First-principles data

With r²SCAN+rVV10, we obtain for AlF$_{3}$(10−10) with a Sn(100) overlayer a metal–substrate distance of 2.92 angstrom. Calculations on the body-centered cubic Nb(100)/A15 Nb$_{3}$Au(100) interface with r²SCAN+rVV10 yield a work of separation of 4.29 J m⁻², a minimum interfacial distance of 2.50 angstrom and a work function of Nb minus that of Nb$_{3}$Au of -0.230 eV.